mBEEF run on tetragonal AuAgCs2Cl2Br4 [I4/mmm] finished: m_h* (harmonic average over directions) = 0.409 m0
HSE06 run on Pb3Sn2Se2Te3 [C2/m], (100) surface, 12.7 Å film finished: theoretical minimum vertical band gap = 0.759 eV
GGA-PBEsol run on (100) orthorhombic Hg2CdS3 surface [Imm2], 12.4 Å thick film finished: specific surface energy = 0.30 J/m²
r2SCAN+SOC run on trigonal Zr3HfSb2P2 [P3m1], neutral Hf on the Sb site (Hf_Sb) (next to 3 Hf and 3 Zr), 32 atoms per supercell, pure elements as reference (remark: doubtful: it includes the strain energy of another functional's geometry) finished: defect formation enthalpy ΔH_f = 4.93 eV
MACE-MPA-0 (machine-learned potential) run on Cs2Ga2As2O [C2/m], (110) surface, 3.8 Å film finished: specific surface energy = 0.28 J/m²
HSE06 run on monoclinic AgScSrTe3 [P2_1/m], Ag-site Mg (Mg_Ag), 1-in-4 replacement finished: energy of substitution = -0.24 eV
vdW-DF2 run on GaZnTi, (11-20)-oriented film, approx. thickness 8 Å, Al instead of the outermost Ga finished: work function Φ = 4.74 eV
PET-OMAD-S (machine-learned potential) run on (010) monoclinic YLa5Sb6 surface [C2/m], 6.8 Å thick film finished: specific surface energy = 0.81 J/m²
r²SCAN run on L12 AlCu3 [Pm-3m] finished: volume = 12.1 Å^3/atom
LDA run on (11-20) rhombohedral Bi2HgRb2Cs2 surface [R-3m], 9.5 Å thick film (remark: doubtful: the gap is so narrow that the bands may be crossed or inverted) finished: theoretical bandgap = 0.13 eV
GGA-PBEsol run on triclinic BiPd2O4 [P-1], Pd-site Pt (Pt_Pd) (site 3 of 4), 1-in-8 replacement finished: energy of substitution = 0.15 eV
r2SCAN+D4 run on (100) orthorhombic GaZn2NO2 surface [Cmc2_1], 4.8 Å thick film finished: VBM depth below vacuum = 5.54 eV
GGA-PBEsol run on Co6Cu [C2/m], (001) surface, 14.7 Å film finished: specific surface energy = 3.01 J/m²
HSE12s run on Sc7Co2S2 [Imm2], (010) surface, 20.3 Å film (remark: doubtful: it includes the strain energy of another functional's geometry) finished: specific surface energy = 1.86 J/m²
r2SCAN+rVV10 run on (010) C54 Al2Ru surface, 6.0 Å thick film finished: work function Φ = 4.87 eV
r2SCAN+SOC run on Ba2Sr3InGa5 [P-6m2], La substituting for Sr (14-fold site), 1 in 12 (remark: doubtful: it includes the strain energy of another functional's geometry) finished: energy of substitution = -0.35 eV
HSE06 run on Sr2IrN2 [I4/mmm], (001) surface, 6.2 Å film finished: N(E) within ~0.2 eV of E_F = 0.780 states/eV per atom
GGA-PBEsol run on (001) cubic SrBa surface [Fd-3m], 9.6 Å thick film finished: specific surface energy = 0.37 J/m²
LDA run on tetragonal CuKH2 [I-42d] finished: m_h* (harmonic average over directions) = 0.599 m0, Voigt–Reuss–Hill shear modulus = 20.34 GPa, polycrystalline Young's modulus (Hill) = 53.44 GPa, second-order elastic constant C11 = 91.30 GPa, second-order elastic constant C12 = 22.80 GPa, second-order elastic constant C13 = 35.11 GPa
GGA-PBEsol run on Cr3Si-type trimolybdenum silicide, Si-site Cr (Cr_Si), 1-in-8 replacement finished: energy of substitution = 2.23 eV
GGA-PBEsol run on rhombohedral Pb8S3SeTe4 [R-3m], neutral Te-site vacancy (V_Te) (site 1 of 2), 32 atoms per supercell, pure elements as reference finished: defect formation enthalpy ΔH_f = 1.93 eV
GGA-PBEsol run on CaBi2O6 [P-31m] finished: frequency of the lowest Γ-point optical mode (negative values denote imaginary frequencies) = 71.67 cm^-1
GGA-PBEsol run on (010) orthorhombic HgCd2SeTe2 surface [Cmc2_1], 3.9 Å thick film finished: VBM depth below vacuum = 5.33 eV
rev-vdW-DF2 run on (100) tetragonal GaMgSrGe2 surface [I-4m2], 4.3 Å thick film finished: N(E) within ~0.2 eV of E_F = 0.807 states/eV per atom
GGA-PBEsol run on monoclinic ZnHgSeTe [Pm], neutral Te-site vacancy (V_Te) (next to 3 Hg and 1 Zn), 24 atoms per supercell, pure elements as reference finished: defect formation enthalpy ΔH_f = 1.40 eV
r2SCAN+D3(BJ) run on Ti2Mo3S10 [Cm], sheet, 1 layer (remark: doubtful: the gap is so narrow that the bands may be crossed or inverted) finished: theoretical minimum vertical band gap = 0.062 eV
PET-OMAD-S (machine-learned potential) run on tetragonal Ag2PtY [I4/mmm] finished: Voigt–Reuss–Hill shear modulus = 40.40 GPa, polycrystalline Young's modulus (Hill) = 108.3 GPa, second-order elastic constant C11 = 155.7 GPa, second-order elastic constant C12 = 113.4 GPa, second-order elastic constant C13 = 81.23 GPa, second-order elastic constant C33 = 157.5 GPa
HSE06 run on tetragonal Ag4Au5 [I4/mmm], Au-site Cu (Cu_Au) (next to 4 Ag and 8 Au), 1-in-15 replacement finished: N(E) within ~0.4 eV of E_F = 0.245 states/eV per atom
r2SCAN+rVV10 run on PtNi6Sn [P-6m2], neutral O interstitial, 24-atom cell, from the pure elements (remark: doubtful: it includes the strain energy of another functional's geometry) finished: defect formation enthalpy ΔH_f = 0.79 eV
HSE06 run on Zn4Al [R-3m] finished: N(E) within ~0.2 eV of E_F = 0.254 states/eV per atom
HSE06 run on (110) monoclinic Ag2Mn2AsS6 surface [C2/m], 5.1 Å thick film (remark: not the ground state; doubtful) finished: electron affinity χ = 5.60 eV
GGA-PBEsol run on orthorhombic Zr4N [Cmce] (remark: without LO-TO splitting) finished: top zone-centre optical mode = 547 cm^-1